DFT results

According to r²SCAN, an O vacancy with added F near the interface of amorphous HfO2 on amorphous SiO2 (2.0 Å into the amorphous HfO2 from interface 1) (remark: one site in one model; the defect moves or rebonds away from this site; a lower structure may be missing; not checked against measurements) has a binding energy relative to interstitial F 4.7 Å into amorphous HfO2, bound positive, Fermi level at the amorphous HfO2 valence band edge of 1.86 eV and a F dissociation energy to interstitial F 4.7 Å into a-HfO2, EF at mid-gap of a-HfO2 of 1.86 eV.